Calculated properties

Q: What does DFT-r2SCAN give for a Br atom occupying an O lattice site (Br_O) in bixbyite indium sesquioxide (spin magnetic moments of 1 and 0 μB in charge states +2 and +1, respectively) (remark: one charge would lose its carrier to a band; such energies were too low in their lab check)?
A: The vertical emission energy for radiative electron capture at charge state +2 is 0.95 eV.

Task: estimate the RPBE//rev-vdW-DF2 result for the reaction Ir(MeCp)(cod)* + O* → Ir(cod)* + cyclo[C(CH3)CH(O)CHCHCH]* on Ir(100) (cod: 1,5-cyclooctadiene) (remark: the path may rise further; only an estimate, as no saddle converged).
Answer: ΔE‡ from the separately adsorbed reactants 0.10 eV

Task: estimate the r2SCAN+rVV10 result for the reaction O-H* + Ge(OEt)4 → O-Ge(OEt)3* + EtOH (first ligand exchange) on hydroxylated α-Al2O3(0001), with 15.3 bridging OH per nm² (1.37 nm² cell).
Answer: ZPE(TS) − ZPE(adsorbed reactants) -0.11 eV, ZPE correction to the TS energy (relative to separated reactants) -0.13 eV, zero-point vibrational energy (ZPVE) correction to the adsorption energy prior to reaction -0.02 eV and zero-point energy correction to the reaction energy (separated reactants to separated products) -0.02 eV

Q: What does ωB97X-D3(BJ) give for the gas-phase abstraction Sc(Me-amd)Cp2 + CH3 → Sc(CH3NC(CH2)NCH3)Cp2 + CH4 (Me-amd: N,N'-dimethylacetamidinate)?
A: The entropy of reaction at 298 K and 1 bar is -18.2 J/(mol K) and the vibrational zero-point term in ΔrH is 4.3 kJ/mol.

Q: What does ωB97M-V//ωB97X-D3(BJ) give for the gas-phase reaction Hf(CH3O)(MeCp)2(CH3) + HOSiH2OSiH2OH → Hf(OSiH2OSiH2OH)(CH3O)(MeCp)2 + CH4 (path: direct proton transfer from the second OH; second reactant: a molecular model of a pair of neighbouring silanols; surface modeled: silica)?
A: The Eckart tunneling correction factor for the highest transition state at 100 °C is 1.1, the Eckart tunneling correction factor for the highest transition state at 200 °C is 1.1, the Eckart tunneling correction factor for the highest transition state at 300 °C is 1 and the Eckart tunneling correction factor for the highest transition state at 400 °C is 1.

Task: estimate the TASK on r2SCAN+rVV10 geometries result for a shorted metal-ferroelectric-metal structure of Pca2_1 HfO2(001) with Mo(110) as top and bottom electrodes (d = 8 cation planes, bcc Mo electrodes pseudomorphically strained to the film, abrupt single-domain model, fluorite-referenced polarization (cubic reference), per top-interface outermost cation −1/2 O, +1/2 N, polarization facing the top interface) (remark: not checked against measurements).
Answer: n-type Schottky barrier shift at the top interface with respect to the stoichiometric case -0.95 eV

Q: What does DFT-r2SCAN give for an O atom (of a hydroxyl; neighbours In at 2.28 Å (which has 6 O), In at 2.36 Å (6 O), In at 2.53 Å (4 O); H at 0.995 Å; 0.99 Å from the defect) at interstitial H (charge -1; as a hydroxyl; nearest metals In at 2.4 Å, In at 2.7 Å, In at 2.7 Å, In at 2.8 Å and Zn at 2.8 Å) in non-crystalline In-Zn oxide of metal composition In:Zn = 2:1 (remark: such values missed their lab check; a learned potential made the glass; the structure isn't a minimum in HSE06; it may ionize in a larger cell; metals trap two of the electrons, and in HSE06 such forms are almost never as stable as charge +1)?
A: The ¹⁷O quadrupolar coupling constant C_Q is -4.76 MHz and the asymmetry ηQ of the quadrupole coupling tensor is 0.40.

Task: estimate the RPBE//rev-vdW-DF2 result for SiHI2 adsorbed on the Co/Si-terminated (100) surface of CoSi precovered with 0.6 iPr-dad per nm² (1.56 nm² cell, iPr-dad: 1,4-diisopropyl-1,4-diazabutadiene) (remark: the same calculation in rev-vdW-DF2 missed its lab check on clean surfaces; an adsorbed state may be short-lived).
Answer: formation energy relative to HI(g), SiH4(g) and H2(g) -2.27 eV

Q: What does ωB97M-V/SMD//B3LYP-D4 with 12 explicit outer waters and a learned potential's vibrations give for the aqueous conversion of [Bi(C2H4NO2)2(H2O)4]⁺ (square antiprismatic, singlet, ligand bound by 2 amine N and 2 carboxyl O) to [Bi(C2H4NO2)(C2H5NO2)(OH)(H2O)4]⁺ (dodecahedral, singlet, ligand bound by 1 amine N and 2 carboxyl O, protonated at amine N) (balanced by liquid water; ligand, in any protonation state: glycinate) (remark: not checked against measurements; unsure by about 10 kJ/mol)?
A: The ΔG⦵ at 25 °C is 32.0 kJ/mol.

Q: What does transition-state theory on HSE06-D3(BJ)//r2SCAN+rVV10 give for the reaction O-H* + O-SiH2Me* → (O)2SiHMe* + H2 (later ligand exchange; following O-H* + SiH3Me → O-SiH2Me* + H2; the grafted Si is bonded to one O of the surface) on OH-terminated amorphous SiO2 (4.1 OH/nm²) (1.45 nm² simulation cell) (remark: r2SCAN+rVV10 missed its lab check on barriers; one patch of a glass that a learned potential made)?
A: The log10(k/s⁻¹) at 100 °C is -5.4, the log10(k/s⁻¹) at 200 °C is -1.8, the log10(k/s⁻¹) at 300 °C is 0.5 and the log10(k/s⁻¹) at 400 °C is 2.2.

Q: What does harmonic transition-state theory on RPBE//rev-vdW-DF2 give for the elementary step SiH2(CH3)2* + * → SiH(CH3)2* + H* on Pt(111) (remark: it probably has a faster way to split; no saddle was found on the path; a reactant or product has no intact minimum)?
A: The base-10 logarithm of the per-site reverse rate constant in s⁻¹ at 300 °C and unit coverages is 3.2.

Task: estimate the RPBE//rev-vdW-DF2 result for SiI2/NbSi2(10-12) (Si-terminated, Si precoverage 15.6 nm⁻²) (periodic surface cell of 1.53 square nanometres) (remark: the same calculation in rev-vdW-DF2 missed its lab check on clean surfaces; the surface itself rearranges; the layer rearranges into a lower form than its reference; an adsorbed state may be short-lived; the layer has a lower arrangement that the search missed; the layer is metastable).
Answer: surface binding energy of the adsorbate, Eb (negative if bound) -1.41 eV